crystal & case & method & remark & ¹⁷O quadrupolar coupling constant C_Q [MHz] \\
\hline
InGaZnO4 (amorphous, quench rate = 3 K/ps) & O atom (bonded to 1 In, 1 Ga and 1 Zn; 3.40 Å from the defect) at interstitial H (charge -1; as H on metal; nearest metals Zn at 1.7 Å, Ga at 1.8 Å, Ga at 3.0 Å, Zn at 3.3 Å and Ga at 3.3 Å) & HSE06 on r²SCAN geometries & such values missed their lab check; a learned potential made the glass; usually not the lowest form at this charge; includes a lasting rearrangement of the glass & 5.67 \\